According to ωB97M-V/SMD//B3LYP-D4, the H$_3$PO$_4$-assisted Si-O hydrolysis step in aqueous etching of SiO$_2$ (modeled by the SiF$_3$-OSi(OH)$_3$ cluster) (1 M etchant, 3 more waters treated explicitly, associative channel) (remark: this method missed its lab check; the change with temperature is unreliable) has a free energy of activation ΔG$_{act}$ (80 °C, max. rise from reactants or any prior minimum) of 52.5 kJ mol⁻¹, a log₁₀(k$_{TST}$/s⁻¹) per bond (80 °C, [etchant] = 1 M) of 5.1, a free energy of activation ΔG$_{act}$ (160 °C, max. rise from reactants or any prior minimum) of 70.9 kJ mol⁻¹ and a log₁₀(k$_{TST}$/s⁻¹) per bond (160 °C, [etchant] = 1 M) of 4.4. According to r2SCAN+rVV10, the reaction aniline → NHPh* + H* (by N-H scission) on pristine Ta(110) (1.23 nm² surface unit cell) (remark: not checked against measurements) has a ΔE$_{rxn}$ (separated reactants → adsorbed products, surface annealed) of -5.29 eV.